Calculated properties

When Cs3Mo2Br9 (#194) is calculated with r2SCAN+rVV10, the density is 4.74 g/cm³, the energy above competing phases is -44 meV/atom and the cohesive energy is 3.38 eV/atom. We ran G0W0@r2SCAN (with r2SCAN's spin-orbit coupling added) on LaOSe (#64) and found that its computed least direct gap by G0W0 with spin-orbit coupling is 2.64 eV and its computed excess of the least direct gap over the band gap by G0W0 with spin-orbit coupling is 0.93 eV. We ran r2SCAN meta-GGA on Y5CoB (#129) and found that its density is 4.75 g/cm³, its energy above competing phases is 66 meV/atom, its cohesive energy is 4.63 eV/atom and its states at Fermi level is 1.25 per eV per atom. We ran r2SCAN meta-GGA on Na3Be3SiAs2 (#187) and found that its density is 2.66 g/cm³, its cohesive energy is 3.04 eV/atom and its states at Fermi level is 0.18 per eV per atom. We ran r2SCAN+rVV10 on Ca3BiO3I3 (#11) and found that its formation energy is -2.23 eV per atom. We ran r2SCAN+U on Cr2VO7 (P1) and found that its formation energy is -2.02 eV per atom. When Cr2O(PO4) (#15) is calculated with r2SCAN+U, the density is 4.11 g/cm³ and the energy above competing phases is 45 meV/atom. When HfSiTe (P4/nmm) is calculated with HSE06+D3, the formation energy is -0.91 eV per atom. When hexagonal BaVSe3 (P63/mmc) is calculated with DFT (PBE), the largest atomic moment is 1.11 μB, the magnetisation is 0.08 T, the size of the spin polarisation at Fermi level is 75 % and the lead of parallel spins over the best other order is 14 meV per magnetic atom. We ran r2SCAN+U+rVV10 on Sr2NiO2Br2 (I4/mmm) and found that its density is 5.26 g/cm³ and its energy above competing phases is 11 meV/atom. We ran r2SCAN+rVV10 on RbS (#152) and found that its shear modulus is 6 GPa and its Young's modulus is 17 GPa. We ran r2SCAN meta-GGA on MgFe2S4 (#160) and found that its density is 3.31 g/cm³, its energy above competing phases is 105 meV/atom and its cohesive energy is 4.02 eV/atom. When CaSO4 (I41/a) is calculated with r2SCAN meta-GGA, the electronic permittivity by r2SCAN is 2.81. When CaSO4 (anhydrite, Cmcm) is measured, the electronic permittivity is 2.5 (polycrystal, optical frequencies). When HoIr2Si2 (#139) is calculated with r2SCAN meta-GGA, the density is 12.38 g/cm³, the energy above competing phases is -108 meV/atom and the states at Fermi level is 0.35 per eV per atom. When C2H2N3Cl (#4) is calculated with r2SCAN+D4, the density is 1.63 g/cm³ and the energy above competing phases is 465 meV/atom. We ran DFT (PBE) on LuBiTeO6 (#18) and found that its formation energy is -1.82 eV per atom.